Simulation summary

[r2SCAN+rVV10] clean dimer-reconstructed Si(001)-2×1, four dimers per supercell, neutral Te atom on Si's site, 1.18 nm² cell (remark: includes a rearrangement of the surface): mean length of the Te atom's bonds to the host (in the top atomic layer) = 2.66 Å, mean length of the Te atom's bonds to the host (in the third atomic layer (under a dimer row)) = 2.60 Å, mean length of the Te atom's bonds to the host (in the fourth atomic layer (under a dimer row)) = 2.80 Å